SrRbBO$_3$ in P6$_3$/mmc / r2SCAN meta-GGA / shear modulus: 20 GPa / tensile modulus: 55 GPa